Compound	Symmetry	Case	Functional	Result
YCuS2	P2_12_12_1, #19	nitrogen at the sulfur position (site 1 of 2), substituted fraction x = 1/16	DFT (r2SCAN)	cell length a 4.200 Å; unit cell dimension b 6.037 Å; unit-cell parameter c 12.37 Å; mean dopant-site bond length (CN = 5) 2.228 Å; volume change per atom -2.087 %
CoNi2Al4	R-3m, #166	gold at the nickel position, substituted fraction x = 1/8	DFT (r2SCAN)	cell length a 4.037 Å; unit-cell parameter c 19.56 Å; mean dopant-site bond length (CN = 11) 2.648 Å; volume change per atom 2.565 %
Sr2SnS3	C2/c	-	hybrid DFT (HSE06)	cell length a 13.39 Å; unit cell dimension b 6.035 Å; unit-cell parameter c 8.454 Å; volumetric mass density 3.998 g cm⁻³; ⟨dNN⟩ 2.859 Å; ∠(a, c) of the conventional cell 108.4 deg
La2CuZn4Ga3	P-4m2, #115	-	DFT (r2SCAN)	cell length a 4.309 Å; unit-cell parameter c 10.32 Å
InGa5As3Sb3	P1, #1	zinc at the gallium position (site 4 of 5), substituted fraction x = 1/20	DFT (r2SCAN)	cell length a 4.209 Å; unit cell dimension b 7.335 Å; unit-cell parameter c 11.13 Å; mean dopant-site bond length (CN = 4) 2.568 Å; volume change per atom -0.255 %
SnSe3	P2_1/m, #11	-	DFT (PBEsol)	cell length a 5.775 Å; unit cell dimension b 4.089 Å; unit-cell parameter c 9.302 Å; volumetric mass density 5.586 g cm⁻³; ⟨dNN⟩ 2.520 Å; ∠(a, c) of the conventional cell 105.8 deg
Co3Cu4Al	P3m1, #156	manganese at the copper position (site 3 of 4), dopant: Mn, 6.25%	DFT (r2SCAN)	cell length a 2.554 Å; unit-cell parameter c 16.60 Å; mean dopant-site bond length (CN = 12) 2.565 Å; volume change per atom 0.783 %
Cu6Zn	R-3, #148	lithium at the zinc position, substituted fraction x = 1/4	DFT (r2SCAN)	cell length a 6.741 Å; unit-cell parameter c 6.225 Å; mean dopant-site bond length (CN = 12) 2.549 Å; volume change per atom -0.379 %
Ag2SnTe3	Fdd2	I substituting for Te (site 1 of 3), 1 in 12	DFT (r2SCAN)	cell length a 9.220 Å; unit cell dimension b 27.50 Å; unit-cell parameter c 12.94 Å; mean dopant-site bond length (CN = 4) 3.162 Å; volume change per atom 1.669 %
CaGe2O5	P-1, #2	platinum at the calcium position, substituted fraction x = 1/4	DFT (r2SCAN)	cell length a 5.360 Å; unit cell dimension b 5.518 Å; unit-cell parameter c 6.983 Å; mean dopant-site bond length (CN = 8) 2.507 Å; volume change per atom -0.874 %
YRh4B4	P42/nmc	C substituting for B, 1 in 16	DFT (r2SCAN)	cell length a 5.298 Å; unit-cell parameter c 7.431 Å; d_avg (doped site to nearest atom) 1.571 Å; volume change per atom -0.239 %
V3Cr	P4/mmm, #123	-	DFT (PBEsol)	cell length a 2.911 Å; unit-cell parameter c 5.864 Å; volumetric mass density 6.845 g cm⁻³; ⟨dNN⟩ 2.513 Å; average bond length from V to its 8 closest atoms 2.537 Å
MnZnGa2	P4/mmm, #123	aluminum at the zinc position, substituted fraction x = 1/8	DFT (r2SCAN)	cell length a 3.924 Å; unit-cell parameter c 3.835 Å; mean dopant-site bond length (CN = 12) 2.764 Å; volume change per atom 0.362 %
Mg8Ag6Sn	R-3	-	DFT (r2SCAN)	cell length a 8.027 Å; unit-cell parameter c 16.92 Å; volumetric mass density 5.068 g cm⁻³; ⟨dNN⟩ 2.793 Å; shortest interatomic distance 2.777 Å
Ca6RuO8	Fm-3m, #225	iridium at the ruthenium position, substituted fraction x = 1/4	DFT (r2SCAN)	cell length a 9.426 Å; mean dopant-site bond length (CN = 6) 2.151 Å; volume change per atom 0.017 %
Ba4B2N4O	Cmce, #64	germanium at the boron position, substituted fraction x = 1/8	hybrid DFT (HSE06)	cell length a 16.21 Å; unit cell dimension b 7.301 Å; unit-cell parameter c 7.313 Å; mean dopant-site bond length (CN = 2) 1.753 Å; volume change per atom 2.916 %
CrVO4-type indium(III) phosphate	-	thallium at the indium position, substituted fraction x = 1/6	DFT (r2SCAN)	cell length a 5.352 Å; unit cell dimension b 8.048 Å; unit-cell parameter c 6.865 Å; mean dopant-site bond length (CN = 6) 2.259 Å; volume change per atom 1.348 %
Sc2IrCo3	R-3m, #166	-	DFT (r2SCAN)	cell length a 4.830 Å; unit-cell parameter c 12.37 Å
K2CuIrH6	P-3m1, #164	-	hybrid DFT (HSE06)	cell length a 5.732 Å; unit-cell parameter c 4.993 Å; volumetric mass density 3.974 g cm⁻³; ⟨dNN⟩ 1.955 Å; shortest interatomic distance 1.681 Å
Y6Si2SbTe3	P-1, #2	-	DFT (r2SCAN)	cell length a 4.280 Å; unit cell dimension b 8.681 Å; unit-cell parameter c 9.663 Å
K3NaCu2As2	Pm	-	DFT (r2SCAN)	cell length a 6.054 Å; unit cell dimension b 5.628 Å; unit-cell parameter c 6.355 Å
YSc2CBi	P2/m	Sb substituting for Bi, 1 in 6	DFT (r2SCAN)	cell length a 4.585 Å; unit cell dimension b 4.587 Å; unit-cell parameter c 4.894 Å; mean dopant-site bond length (CN = 12) 3.283 Å; volume change per atom -0.516 %
HfTaSe	P4/nmm, #129	-	r2SCAN+D3(BJ)	cell length a 3.479 Å; unit-cell parameter c 9.780 Å; volumetric mass density 12.30 g cm⁻³; ⟨dNN⟩ 2.739 Å; average interlayer spacing 9.780 Å
Zn6S5Se	P31m, #157	-	hybrid DFT (HSE06)	cell length a 6.695 Å; unit-cell parameter c 6.332 Å; volumetric mass density 4.266 g cm⁻³; ⟨dNN⟩ 2.358 Å; shortest interatomic distance 2.342 Å
TiMnSb	P4/nmm, #129	-	DFT (PBEsol)	cell length a 4.068 Å; unit-cell parameter c 6.042 Å; volumetric mass density 7.459 g cm⁻³; ⟨dNN⟩ 2.555 Å; shortest interatomic distance 2.524 Å
Sr9Sn3O2	P-3m1, #164	-	DFT (r2SCAN)	cell length a 7.386 Å; unit-cell parameter c 9.057 Å
BiSbSe3	-	nanosheet	DFT (r2SCAN)	cell length a 4.095 Å; unit cell dimension b 7.097 Å; ⟨dNN⟩ 2.861 Å; thickness between the outermost atoms 6.931 Å; average bond length from Se to its 3 closest atoms 2.888 Å
Fe2Co5Ge	Pbam, #55	antimony at the germanium position, substituted fraction x = 1/4	DFT (r2SCAN)	cell length a 4.898 Å; unit cell dimension b 9.611 Å; unit-cell parameter c 3.937 Å; mean dopant-site bond length (CN = 12) 2.629 Å; volume change per atom 1.748 %
Ta5Ga2C3	R-3m, #166	-	DFT (r2SCAN)	cell length a 3.096 Å; unit-cell parameter c 48.87 Å
Ti3TaWC5	R3m, #160	-	DFT (r2SCAN)	cell length a 3.082 Å; unit-cell parameter c 37.79 Å
InGa5P6	Pmm2	-	DFT (r2SCAN)	cell length a 3.903 Å; unit cell dimension b 11.74 Å; unit-cell parameter c 5.524 Å
BaScB2O6	R-3	-	DFT (r2SCAN)	cell length a 5.187 Å; unit-cell parameter c 16.85 Å